DFT results

GaCl3 adsorbed on Ru(0001), with a quarter layer of O in hcp hollows (2×2), coverage 0.99 per nm², reacted: split into GaCl (on Ru) and 2 × Cl (on Ru), 2 Ga-Cl bonds opened; vdW-DF2 (remark: not checked against measurements; counts from the monomer, though the vapour can be largely dimers; other products may be lower); ΔE_ads, reactive, from the gas phase (exothermic < 0) -1.66 eV
the gas-phase dissociation MoOBr3⁻ → MoBr3⁻ + O; ωB97M-V//ωB97X-D3(BJ) (remark: not checked against measurements; unsure, as CCSD(T) disagrees); dissociation energy D_0 6.44 eV